Computed values

We ran DFT-r2SCAN on orthorhombic LaMg2Pd in Cmcm, no. 63 and found that its volume is 24 Å³/atom.

When monoclinic Na2Mn2Se3 in C2/c, no. 15 is calculated with DFT-r2SCAN, the volume is 24 Å³/atom.

When tetragonal Sc2ZrRh in P4/mmm, no. 123 is calculated with DFT-r2SCAN, the net moment is 0.0 μB/atom.

We ran DFT-r2SCAN on 99Ru Mössbauer spectroscopy of trigonal CoGeRuO6 in P-31c, no. 163 and found that its isomer shift against Ru metal (Ru) is 0.18 mm/s, its quadrupole coupling (Ru) is 0.36 mm/s, its field gradient Vzz (Ru) is 4.61 ×10²¹ V/m² and its field gradient's asymmetry (Ru) is 0.00.